Computed values

Task: estimate the transition-state theory on ωB97M-V//r2SCAN+rVV10 result for HfCl4 adsorbed on α-cristobalite SiO₂(101) with a surface OCH₃ density of 4.9 nm⁻² (A = 1.63 nm² per cell) (remark: not checked against measurements).
Answer: molecular desorption activation energy from the local Arrhenius slope at 250 °C 1.11 eV, 150 °C rate constant for desorption as the intact molecule, as log10(k/s⁻¹) 3.8, 250 °C rate constant for desorption as the intact molecule, as log10(k/s⁻¹) 6.4, 350 °C rate constant for desorption as the intact molecule, as log10(k/s⁻¹) 8.1 and 450 °C rate constant for desorption as the intact molecule, as log10(k/s⁻¹) 9.3

Q: What does transition-state theory on rev-vdW-DF2//r2SCAN+rVV10 give for bis(ethylcyclopentadienyl)ruthenium adsorbed on a full inhibitor layer of (dimethylamino)trimethylsilane (bound by SiMe3(NMe2) → SiC5H14N* + ½ H2; 1.9 per nm²) on pristine Ir(111) (A = 1.59 nm² per cell) (remark: not checked against measurements; with estimated vibrations)?
A: The molecular desorption activation energy from the local Arrhenius slope at 250 °C is 0.64 eV, the 150 °C rate constant for desorption as the intact molecule, as log10(k/s⁻¹) is 10.6, the 250 °C rate constant for desorption as the intact molecule, as log10(k/s⁻¹) is 12.1 and the 350 °C rate constant for desorption as the intact molecule, as log10(k/s⁻¹) is 13.0.

Q: What does transition-state theory on optB88-vdW//r2SCAN+rVV10 give for RuO4 adsorbed on (001)-oriented monoclinic HfO₂ with an aminated surface of 3.8 NH₂ bridges and 3.8 OH bridges per nm² (A = 1.06 nm² per cell) (remark: not checked against measurements; includes a rearrangement of the surface; the slab has a lower form)?
A: The molecular desorption activation energy from the local Arrhenius slope at 250 °C is 0.76 eV, the 150 °C rate constant for desorption as the intact molecule, as log10(k/s⁻¹) is 8.2, the 250 °C rate constant for desorption as the intact molecule, as log10(k/s⁻¹) is 9.9, the 350 °C rate constant for desorption as the intact molecule, as log10(k/s⁻¹) is 11.1 and the 450 °C rate constant for desorption as the intact molecule, as log10(k/s⁻¹) is 11.9.

Q: What does transition-state theory on r2SCAN+rVV10 give for MoF6 adsorbed on bare CoSi2(111), ending in a Si-Co-Si trilayer (1.10 nm² cell) (remark: not checked against measurements; includes a rearrangement of the surface; the adsorbed molecule has a nearly broken bond)?
A: The molecular desorption activation energy from the local Arrhenius slope at 250 °C is 2.78 eV, the lg(A/s⁻¹) for desorption of the undissociated molecule, T = 250 °C is 16.2, the 150 °C rate constant for desorption as the intact molecule, as log10(k/s⁻¹) is -17.0, the 250 °C rate constant for desorption as the intact molecule, as log10(k/s⁻¹) is -10.6, the 350 °C rate constant for desorption as the intact molecule, as log10(k/s⁻¹) is -6.3 and the 450 °C rate constant for desorption as the intact molecule, as log10(k/s⁻¹) is -3.3.